First-principles data

Formula & Space group & System & Theory & Remark & γ$_{surf}$ [J/m^2] & observed \\
\hline
FrAgF$_5$ & C2/m & (100) face, 13.3 Å film & PBEsol & - & 0.1 & - \\
Sc2ZrO & P63/mmc & (10-10) surface, 10.9 Å film & HSE06 & doubtful: it includes the strain energy of another functional's geometry & 1.6 & - \\
NbPtSi & Pnma & (010) face, 9.5 Å film & PET-OMAD-S (machine-learned potential) & - & 2.4 & - \\
LaNiCu$_2$ & R3m & (11$\bar{2}$0) face, 8.2 Å film & PBEsol & - & 1.4 & - \\
TaPt & Pmma & (001) face, 5.0 Å film & PET-OMAD-S (machine-learned potential) & - & 2.0 & - \\
CuIn$_3$ & P2$_1$/m & (010) face, 15.8 Å film & PBEsol & - & 0.7 & - \\
Nb2V2C3 & C2/m & (001) surface, 14.9 Å film & PET-MAD-S 1.6 (machine-learned potential) & - & 2.5 & - \\
TiNb$_2$Si$_2$ & P4/mbm & (101) face, 9.2 Å film & vdW-DF2 & doubtful: it includes the strain energy of another functional's geometry & 2.1 & - \\
GdRuSi & P4/nmm & (100) face, 6.3 Å film & r2SCAN & doubtful: it includes the strain energy of another functional's geometry & 1.7 & - \\
La$_5$CoAu$_2$ & Pbam & (100) face, 9.0 Å film & HSE06 & doubtful: it includes the strain energy of another functional's geometry & 0.6 & - \\
Ti3TaRu4 & P4/mmm & (110) surface, 10.9 Å film & PET-MAD-S 1.6 (machine-learned potential) & - & 2.6 & - \\
V7Pt & I4/mmm & (100) surface, 10.5 Å film & MEAM (force field) & - & 2.7 & - \\
MgHfNiCu & F$\bar{4}$3m & (110) face, 8.8 Å film & SG4 & doubtful: it includes the strain energy of another functional's geometry & 1.7 & - \\
Sc$_3$RhAl$_3$Si$_2$ & P$\bar{6}$2m & (10$\bar{1}$0) face, 17.1 Å film & HSE06 & doubtful: it includes the strain energy of another functional's geometry & 1.6 & - \\
Ta & Im-3m & (311) surface, 4.5 Å film & vdW-DF2 & doubtful: it includes the strain energy of another functional's geometry & 2.3 & Ta (bcc, Im-3m): mean surface energy = 2.8 J/m² \\
Y$_2$Au$_2$Bi & P4/mbm & (100) face, 3.9 Å film & PBEsol & - & 1.0 & - \\